{"compound": "LaZnSbO", "system": "thin film exposing the (100) face, slab thickness of about 8 Å, indexed in the ordered cell, Sb atoms nearest the surface replaced with As", "method": "GGA-PBEsol", "E_vac − E_VBM [eV]": 2.91}
{"compound": "rock-salt MgS", "space_group": "Fm-3m", "system": "(001) surface, 15.5 Å film", "method": "HSE06@PBE", "E_vac − E_VBM [eV]": 6.13}
{"compound": "BiSb", "space_group": "R3m", "system": "(11-20) surface, 11.1 Å film", "method": "GGA-PBEsol", "E_vac − E_VBM [eV]": 4.40}
{"compound": "(112̄0) ordered Mg₀.₅Zn₀.₅O surface", "space_group": "No. 156", "system": "film 4.9 angstroms in thickness", "method": "GGA-PBEsol", "E_vac − E_VBM [eV]": 5.74}
{"compound": "BiSb₃Se₂Te₄", "space_group": "No. 8", "system": "nanosheet, 1L", "method": "r2SCAN+D3(BJ)", "E_vac − E_VBM [eV]": 5.14}
{"compound": "marcasite-type OsP2", "space_group": "Pnnm", "system": "(010) surface, 5.9 Å film", "method": "r²SCAN", "E_vac − E_VBM [eV]": 5.27}
{"compound": "ordered W₀.₅Mo₀.₅O₃", "space_group": "No. 26", "system": "nanosheet, thickness of 2 layers", "method": "rev-vdW-DF2", "remark": "doubtful", "E_vac − E_VBM [eV]": 9.02}
{"compound": "(010) HfNbO₄ surface", "space_group": "No. 59", "system": "film 7.2 angstroms in thickness", "method": "r²SCAN", "E_vac − E_VBM [eV]": 3.20}
{"compound": "(010) MgCdZn₂Te₄ surface", "space_group": "No. 8", "system": "film 6.6 angstroms in thickness", "method": "LAK", "E_vac − E_VBM [eV]": 5.50}
{"compound": "(112̄0) Ga₄P₂AsSb surface", "space_group": "No. 160", "system": "film 10.0 angstroms in thickness", "method": "GGA-PBE", "E_vac − E_VBM [eV]": 4.87}
{"compound": "BiSbTe3", "space_group": "P2/m", "system": "sheet, 1 layer", "method": "vdW-DF-cx", "E_vac − E_VBM [eV]": 5.21}
{"compound": "(100) SnSi₂ surface", "space_group": "No. 141", "system": "6.1 Å layer with hydrogen surface passivation", "method": "RPBE", "E_vac − E_VBM [eV]": 4.37}
{"compound": "(112̄0) ordered GaAs₀.₈Sb₀.₂ surface", "space_group": "No. 160", "system": "film 6.1 angstroms in thickness", "method": "GGA-PBEsol", "E_vac − E_VBM [eV]": 4.92}
{"compound": "ordered WS₀.₅Se₁.₅", "space_group": "No. 26", "system": "nanosheet, thickness of 2 layers", "method": "r²SCAN", "remark": "doubtful", "E_vac − E_VBM [eV]": 5.50}
{"compound": "Bi₂Sb₂SeTe₅", "space_group": "No. 12", "system": "nanosheet, thickness of 3 layers", "method": "PBEsol+D3", "E_vac − E_VBM [eV]": 4.97}
{"compound": "(010) InGaAlN₃ surface", "space_group": "No. 8", "system": "film 9.8 angstroms in thickness", "method": "GGA-PBEsol", "E_vac − E_VBM [eV]": 5.34}